DFT results

binary-encounter-Bethe (BEB) theory on Hartree-Fock orbitals with an ωB97M-V threshold gives gaseous Pd(OH) (name: hydroxopalladium) (remark: not checked against measurements; Hartree-Fock's electronic state may differ from DFT's) a rate coefficient for ionization by electron impact (Maxwell–Boltzmann distribution, k_BT_e = 2 eV) of 2.5e-16 m³/s, a rate coefficient for ionization by electron impact (Maxwell–Boltzmann distribution, k_BT_e = 3 eV) of 1.8e-15 m³/s, a rate coefficient for ionization by electron impact (Maxwell–Boltzmann distribution, k_BT_e = 5 eV) of 1.1e-14 m³/s and a rate coefficient for ionization by electron impact (Maxwell–Boltzmann distribution, k_BT_e = 10 eV) of 5.5e-14 m³/s.